DFT results

According to SCAN, neutral Feᵢ in LaFeSi₃ (I4mm) (25-atom supercell) (remark: doubtful: the average over energy may be far from the value at the Fermi level itself, and can even change the other way) has a near-Fermi-level density of states (DOS, window half-width ≈ 0.4 eV) of 0.459 states/eV per atom.
At the DFT-PBEsol level, Ge substituting for Co in Co3N (P6322) (1 in 18) shows a near-Fermi-level density of states (DOS, window half-width ≈ 0.4 eV) of 1.158 states/eV per atom, a spin polarization around the Fermi energy of -36.90 %, a total spin magnetic moment of the cell of 10.87 μ_B and a highest spin moment of any atom of 0.939 μ_B.
According to DFT-r2SCAN, neutral V(Ta) in Ta₂NbN₃ (P6₃/mmc) (48-atom supercell) has a near-Fermi-level density of states (DOS, window half-width ≈ 0.4 eV) of 0.296 states/eV per atom.
At the DFT (LDA) level, SrHfP2 (R3m) shows a near-Fermi-level density of states (DOS, window half-width ≈ 0.4 eV) of 0.203 states/eV per atom.